Simulation summary

Y3Au3Sb4 (I-43d, #220) was studied in r2SCAN0, where its ΔH_f equals -1.03 eV per atom.
Within r²SCAN, KCuHfSe3 (Cmcm, #63) is found to have a ΔH_f of -1.30 eV per atom.
Within r²SCAN, Zr4Os (I4/m, #87) is found to have a ΔH_f of -0.24 eV per atom.
Ba3CdNb2O9 (P-3c1, #165) was studied in r²SCAN, where its ΔH_f equals -2.97 eV per atom.
CsHg2Cl5 (P21/m, #11) was studied in r2SCAN+rVV10, where its ΔH_f equals -1.26 eV per atom.
Within r²SCAN, Mn4Ta2O9 (P-3c1) is found to have a ΔH_f of -2.53 eV per atom.
Ca2AlF7 (Pnma, #62) was studied in r2SCAN+rVV10, where its ΔH_f equals -4.13 eV per atom.
Within HSE, TmAgTe2 (P-3m1) is found to have a ΔH_f of -1.07 eV per atom.
SmCuO2 (R-3m) was studied in r2SCAN+U+rVV10, where its ΔH_f equals -2.56 eV per atom.
Heusler Pd2MnGe was studied in r²SCAN, where its ΔH_f equals -0.42 eV per atom.
Within r2SCANh, Y2Mo2O7 pyrochlore is found to have a ΔH_f of -2.92 eV per atom.
Within r²SCAN, LiBa2Sn6 (Cmmm, #65) is found to have a ΔH_f of -0.41 eV per atom.
Within r²SCAN, ScCoAl (Amm2, #38) is found to have a ΔH_f of -0.44 eV per atom.
ordered Cd0.2Zn0.8Te (P3m1, #156) was studied in HSE, where its ΔH_f equals -0.60 eV per atom.
Within optB86b-vdW, La7Ir5 (C2/m) is found to have a ΔH_f of -0.66 eV per atom.
Within r²SCAN, MnPt2Se6 (C2/m, #12) is found to have a ΔH_f of -0.43 eV per atom.
Within HSE, AgGaTeS (Cc) is found to have a ΔH_f of -0.49 eV per atom.
VW4O12 (Fmm2, #42) was studied in r2SCAN+U, where its ΔH_f equals -2.12 eV per atom.
Within r²SCAN, M'-LuTaO4 is found to have a ΔH_f of -3.52 eV per atom.
Within r2SCAN+rVV10, ZnPt3O6 (Cmmm, #65) is found to have a ΔH_f of -0.89 eV per atom.
Cu2BeGeS4 (I-4, #82) was studied in r2SCANh, where its ΔH_f equals -0.66 eV per atom.
Within r2SCAN+rVV10, mitrofanovite Pt3Te4 is found to have a ΔH_f of -0.41 eV per atom.
Pd3Bi2S2 (I213, #199) was studied in r2SCAN+rVV10, where its ΔH_f equals -0.40 eV per atom.
YB4 (P4/mbm, #127) was studied in r²SCAN, where its ΔH_f equals -0.66 eV per atom. As measured, it has a formation enthalpy of -261.7 kJ/mol (UB4 type, 298 K, reaction calorimetry with Pt).
Within HSEsol, LiLa2NbO6 (P21/c, #14) is found to have a ΔH_f of -3.24 eV per atom.
Within optB86b-vdW, La5IrSe4 (I4/mmm, #139) is found to have a ΔH_f of -1.76 eV per atom.
ordered ScSe0.75S0.25 (Cmmm, #65) was studied in r²SCAN, where its ΔH_f equals -1.89 eV per atom.
luzonite-type In0.25Ga0.75P was studied in HSE, where its ΔH_f equals -0.45 eV per atom.
CaCdO2 (Pmma, #51) was studied in HSE, where its ΔH_f equals -1.99 eV per atom.
Within r²SCAN, TiV3B8 (P6/mmm, #191) is found to have a ΔH_f of -0.86 eV per atom.
Within HSE, LaGaSe2 (Pm, #6) is found to have a ΔH_f of -1.57 eV per atom.
Within r²SCAN, CdIn4I6 (P4/mnc, #128) is found to have a ΔH_f of -0.59 eV per atom.